According to r2SCAN, Al3GaN3As in R3m has a volume of 13.1 Å³ per atom.

According to PET-OMAD-S (machine-learned potential), Al2Ga3YN6 in P-4m2 (remark: doubtful: the cell is unstable against strain in DFT) has an elastic constant C11 of 313.1 GPa, an elastic constant C12 of 57.60 GPa, an elastic constant C13 of 136.7 GPa, an elastic constant C33 of 225.2 GPa and an elastic constant C44 of -122.7 GPa.

At the PET-OMAD-S (machine-learned potential) level, CuMgBa in P-6m2 shows a volume of 29.3 Å³ per atom.

At the r2SCAN level, MnCuZn6 in P4/mmm (remark: without LO-TO splitting) shows a highest zone-center phonon frequency of 224 cm⁻¹.

According to DD-RSH-CAM, AgK2OBr in P4/mmm (using the K2NaOBr cell parameters) has a theoretical band gap of 3.42 eV.

At the HISS level, SnPb3Se2S2 in C2/m shows a theoretical band gap of 0.59 eV.

According to AM05, AlAg in P4/mmm has a density of states within about 0.2 eV of the Fermi level of 0.359 states/eV per atom, a mean Fermi velocity of 9.849 10⁵ m/s, a Drude plasma energy (mean over directions) of 8.296 eV, a Drude plasma energy (in the basal plane) of 8.257 eV, a Drude plasma energy (along c) of 8.374 eV and a resistivity times mean free path, ρλ (mean over directions) of 8.245 10⁻¹⁶ Ω m².

According to PBEsol+D3(BJ), AsTe2 in C2/m (shear strain of +4.5% between the [001] and [010] directions) has an energy relative to the unstrained cell of 2.825 meV/atom and a shear stress of 0.823 GPa.

At the PET-OMat-S (machine-learned potential) level, Mg2Sr2BaAs4 in C2/m shows a transverse speed of sound in a polycrystal of 2.380 km/s and an elastic Debye temperature of 258.4 K.

According to r2SCAN, YAuZn2Ge in I4mm has a volume of 18.7 Å³ per atom.

At the optB88-vdW level, SnPd5Se2 in I4/mmm (+1.5% isotropic strain within the (001) plane) shows a theoretical band gap of 0.00 eV.

According to rVV10, ordered Hf0.5Zr0.5SnS4 in C2/m has a bulk modulus of 37 GPa.